DFT results

Calculations on a complex of C-site S and C-site S (S_C–S_C) in 4H-SiC (4H polytype, charge +1, spin 1/2, on the hexagonal site of C and the quasi-cubic site of C, about Cs symmetry, nucleus: Si with 3 C at 1.84 to 1.86 Å and 1 S at 2.29 Å, with the most spin) with HSE (remark: the isotropic part lacks core polarization) yield a ²⁹Si a_iso of -80.6 MHz and a ²⁹Si anisotropic hyperfine parameter b (with A∥ = a + 2b) of -31.4 MHz.